RPBE//r2SCAN+rVV10 gives the etch step (*NH)(*O)2SiF + HF(g) + NH3(g) → (*O)2SiF2···*NH2 + NH3(g) (HF adding across the Si-N back bond, with NH3 as the proton's relay; NH in place of one of the site's O neighbours) on α-cristobalite SiO2(101) with 4.9 single silanols per nm² (1.63 nm² cell) (remark: r2SCAN+rVV10 missed its lab check on barriers; a higher saddle may lie on the way; the saddle covers only a later part of the step) an E<sub>a</sub> from the adsorbed state of 0.94 eV, a transition-state energy vs. reactants at infinite separation of 0.04 eV and a max_(i<j) (E<sub>j</sub> − E<sub>i</sub>) along the reaction path, including desorption of 0.94 eV.
r2SCAN ΔSCF gives the arsenic–tin complex (AsGe–SnGe) in alpha-Ge (at the measured lattice, charge +1, atom: As with 3 Ge at 2.48 Å and 1 Sn at 2.63 Å, part of the defect) (remark: such values missed their lab check; one k-point can split like atoms by about 0.3 eV) an As 3d BE shift referenced to the arsenic-on-germanium defect with charge +1 of -0.11 eV, an initial-state term of ΔE<sub>B</sub>(As 3d) (reference: As on the Ge site, defect charge +1) of -0.13 eV and a final-state screening term in ΔE<sub>B</sub>(As 3d) relative to As_Ge(q = +1) of 0.02 eV.